Computed values

At the PET-OMAD-S+D3(BJ) (machine-learned potential) level, LiTiRhSi [F-43m] shows a longitudinal wave velocity of the polycrystalline aggregate of 6.679 km/s, a speed of sound (shear waves, polycrystal) of 3.614 km/s and a Debye temperature (elastic) of 517.9 K.
According to DFT-PBEsol, SiCN$_{2}$ [No. 31] has a longitudinal wave velocity of the polycrystalline aggregate of 11.10 km/s, a speed of sound (shear waves, polycrystal) of 6.650 km/s and a Debye temperature (elastic) of 1056 K.